gaseous YCp2(SH)⁺, doublet, cation of: bis(cyclopentadienyl)(sulfanyl)yttrium by ωB97X-D3(BJ) -> highest Hirshfeld spin population on one cyclopentadienyl ligand 0.34, Hirshfeld spin population on the hydrosulfido ligand 0.62